harmonic transition-state theory on rev-vdW-DF2 predicts that the reaction Rh(C2H4)2(Cp)* → Rh(C2H4)(Cp)* + C2H4* on Rh(211) precovered with 11.2 H per nm² (1.78 nm² cell) (remark: this method missed its lab check on clean surfaces' barriers; an adsorbate's ring lies on the surface, and has nearly left its metal; an adsorbed state may be short-lived; may be too fast, as any rise to the separated fragments isn't counted; further bonds break past the saddle) has a log10(k$_{1}$/s⁻¹), forward step, T = 200 °C of 12.7, a log10(k$_{1}$/s⁻¹), forward step, T = 300 °C of 12.8 and a log10(k$_{1}$/s⁻¹), forward step, T = 400 °C of 12.8.